formula  space group  case  theory  remark  result
SrMg4La  F-43m  -  DFT-HSE06  -  electronic density of states near the Fermi level (within about 0.4 eV) 0.661 states/eV per atom
Mg4Ag3Sn  R-3m  Ag_Mg^× defect (next to 7 Ag, 6 Mg and 1 Sn), 32-atom supercell  TM  -  electronic density of states near the Fermi level (within about 0.4 eV) 0.283 states/eV per atom
LaZnSi  I4_1md  (110) surface, t_film = 6.0 Å  DFT-PBEsol  -  surface energy 1.22 J m-2
CaLaS2  -  thin film exposing the (110) face, approximately 12 Å thick, {100} in cubic notation, with strontium replacing the outermost calcium  DFT-PBEsol  -  average nearest-neighbor distance 2.817 angstrom; thickness between the outermost atoms 8.872 angstrom; nearest-neighbour separation between a substitutional atom and the host film 2.864 angstrom
gamma-manganese tetraphosphide  -  Fe_Mn defect (site 2 of 2), 1 of 8 replaced  r2SCAN+rVV10  -  energy of substitution 0.41 eV
Mg3Sc3Rh2  P-62m  neutral Mg vacancy, 24-atom cell, from the pure elements  PET-OMat-S (machine-learned potential)  -  ΔEf 1.08 eV
PrCu2Si2  I4/mmm  (100) surface, t_film = 6.0 Å  MACE-MPA-0 (machine-learned potential)  -  surface energy 1.38 J m-2
In3Sn  Pm-3m  neutral Sn-on-In antisite, 32-atom cell, In-rich  DFT (LDA)  doubtful: it includes the strain energy of another functional's geometry  ΔEf -0.23 eV